DFT results

We ran HSE06 hybrid DFT on Zn replacing Al next to Y replacing Al in AlN (aluminum nitride) (charge +1, spin 1, about C1 symmetry, nucleus: Y with 5 N at 2.14 to 2.86 Å, part of the defect, 2.18 Å from the atom with the most spin) (remark: the isotropic part lacks core polarization) and found that its smallest-magnitude principal value of the ⁸⁹Y hyperfine tensor is -5.58 MHz, its intermediate-magnitude principal component of A(⁸⁹Y) is -6.09 MHz and its ⁸⁹Y hyperfine A-tensor eigenvalue of largest magnitude is -22.6 MHz.

When Al on Y's site in cubic Y2O3 in Ia-3 (charge +1, spin 1/2, on the Y site with 6 O at a mean 2.28 Å, about C1 symmetry, nucleus: Y with 6 O at 2.23 to 2.40 Å, 2.34 Å from the atom with the most spin) is calculated with HSE06 hybrid DFT (remark: the isotropic part lacks core polarization), the smallest-magnitude principal value of the ⁸⁹Y hyperfine tensor is 5.05 MHz, the intermediate-magnitude principal component of A(⁸⁹Y) is 5.37 MHz and the ⁸⁹Y hyperfine A-tensor eigenvalue of largest magnitude is 5.68 MHz.

When Y replacing Zr next to Y replacing Zr in zircon-type ZrSiO4 (charge -1, spin 1/2, about Cs symmetry, nucleus: Y with 8 O at 2.22 to 2.47 Å, part of the defect, 2.47 Å from the atom with the most spin) is calculated with HSE06 hybrid DFT (remark: the isotropic part lacks core polarization), the smallest-magnitude principal value of the ⁸⁹Y hyperfine tensor is 2.82 MHz, the intermediate-magnitude principal component of A(⁸⁹Y) is 2.90 MHz and the ⁸⁹Y hyperfine A-tensor eigenvalue of largest magnitude is 3.04 MHz.